Compound  Space group  Case  Method  Remark  Directionally averaged κL at 150 K (BTE, r2SCAN+U) [W/(m K)]  Lowest directional κL at 150 K (r2SCAN+U, phonon BTE) [W/(m K)]  Lattice thermal conductivity anisotropy κ_max/κ_min at 150 K (r2SCAN+U, BTE)
delafossite CuFeO2  R-3m  temperature: 150  Boltzmann equation in r2SCAN+U  without scattering by spins  62.41  46.27  2.05